{"formula": "breakdown of CH3OH already adsorbed on molybdenum (110) into CH3* and OH*", "xc": "optB88-vdW//rev-vdW-DF2", "remark": "not checked against measurements", "ΔE_rxn (species adsorbed separately) [eV]": -1.91}
{"formula": "amorphous WO3 with 4.1 OH per nm² (a model of tungsten's native oxide), carrying the product of O-H* + MoO2Cl2 → O-MoO2Cl* + HCl", "case": "reaction MoO2Cl* + H2 → MoHO2* + HCl, 1.46 nm² cell", "xc": "optB88-vdW//r²SCAN+rVV10", "remark": "not checked against measurements; one patch of a glass that a learned potential made; the precursor's own reaction is doubtful", "E(adsorbed products) − E(separated reactants) [eV]": 1.01, "energy of the separated products relative to the separated reactants [eV]": 1.34, "net reaction energy with reactants and products at infinite separation and the surface annealed [eV]": 1.20, "reaction energy for desorption of the gaseous product [eV]": 0.33}
{"formula": "the reaction cyclo[C(CH(CH3)2)CH(O)CHC(CH3)CHCH]* → cymene* + O* on Ru(0001)", "case": "cymene: p-cymene", "xc": "optB88-vdW//rev-vdW-DF2", "remark": "not checked against measurements", "ΔE_rxn (species adsorbed separately) [eV]": -1.42}
{"formula": "the reaction SiHI* → SiH* + I* on Cu(111)", "xc": "RPBE//rev-vdW-DF2", "remark": "not checked against measurements", "ΔE_rxn (species adsorbed separately) [eV]": -0.33}
{"formula": "Si(111) with one H on each top Si atom", "case": "etch step (*Si)SiH(OH)2 → *SiH + Si(OH)2(g) (Si(OH)2 leaving), 1.15 nm² slab cell", "xc": "HSE06-D3(BJ)//r²SCAN+rVV10", "remark": "not checked against measurements", "surface reaction energy before product desorption [eV]": 1.56}
{"formula": "pristine (100) surface of TiN", "case": "reaction TiI4 → TiI3* + I*, in-plane cell area 1.16 nm²", "xc": "rev-vdW-DF2//r²SCAN+rVV10", "remark": "not checked against measurements", "E(adsorbed products) − E(separated reactants) [eV]": -3.14}
{"formula": "dissociation of adsorbed Nb(CH3)3Cl into adsorbed Nb(CH3)2Cl and CH3 on the Si-terminated NbSi2(10-12) surface", "xc": "optB88-vdW//rev-vdW-DF2", "remark": "this method puts whole depositions too far uphill; the surface itself rearranges", "ΔE_rxn (species adsorbed separately) [eV]": -1.40}
{"formula": "the reaction SiH2Br2* → SiH2Br* + Br* on Si-terminated Mo3Si(110)", "xc": "r²SCAN+rVV10//rev-vdW-DF2", "remark": "not checked against measurements", "ΔE_rxn (species adsorbed separately) [eV]": 0.01}